Calculated properties

tetragonal SZO (No. 140) was studied in rigid-ion Morse (force field), where its relative energy vs. the Pm-3m polymorph equals -15.24 meV atom⁻¹.

tetragonal PbTiO3 (P4mm) was studied in DFT (PBEsol), where its relative energy vs. the Pm-3m polymorph equals -14.00 meV atom⁻¹.